First-principles data

formula, space group, method, calculated electronic band gap [eV]
Ca2Cu2La, "P4/mbm, tetragonal", r2SCAN meta-GGA, 0.0